When PaCoBaO5 (space group C2/c, No. 15) is calculated with r2SCAN+U, the me* is 39.00 m_0.
When Na3LiZnRuO6 (space group C2) is calculated with r2SCAN, the me* is 3.90 m_0.
When Co2Sr4BaN4 (space group P4/ncc, No. 130) is calculated with r2SCAN, the me* is 1.80 m_0.
We ran r2SCAN+rVV10 on RbBiBe2Cl8 (space group R-3) and found that its me* is 4.50 m_0.
We ran r2SCAN+U on CrSrBaO4 (space group P21/m, No. 11) and found that its me* is 2.00 m_0.
When Rb2K3TcO6 (space group C2/m) is calculated with r2SCAN, the me* is 2.20 m_0.
We ran r2SCAN+rVV10 on InCdRbCl6 (space group P312, No. 149) and found that its me* is 0.70 m_0.
We ran r2SCAN on BeAgCsF4 (space group P21/m, No. 11) and found that its me* is 0.71 m_0.
We ran r2SCAN+rVV10 on NaRb3Cs2Cl6 (space group C2/m, No. 12) and found that its me* is 0.44 m_0.
When CdAgBr4 (space group P2/m, No. 10) is calculated with r2SCAN+rVV10, the me* is 4.90 m_0.
We ran r2SCAN+rVV10 on TiCdCs2S4 (space group Fddd, No. 70) and found that its me* is 4.20 m_0.
We ran r2SCAN+U on NaAc3Mn2O9 (space group P-3m1) and found that its me* is 1.20 m_0.